AlGa₂InN₂P₂ in P2, No. 3 by r²SCAN => unit-cell edge length a 5.092 angstrom, lattice parameter b 5.043 angstrom, c-axis lattice parameter 5.105 angstrom, crystal density 4.703 g/cc, average nearest-neighbour interatomic distance 2.104 angstrom, lattice angle β of the conventional cell 91.36 degrees
Cr₃Mo₂W₆ in C2/m, No. 12 by r²SCAN => crystal density 14.82 g/cc, average nearest-neighbour interatomic distance 2.647 angstrom, unit-cell edge length a 27.75 angstrom, lattice parameter b 4.355 angstrom, c-axis lattice parameter 2.695 angstrom, lattice angle β of the conventional cell 93.78 degrees